rev-vdW-DF2 predicts that Ru substituting for one Ta atom at a depth of 0.8 Å in Si-terminated TaSi2(10-12) has a distance from the ruthenium atom to its nearest tantalum neighbor of 3.01 Å.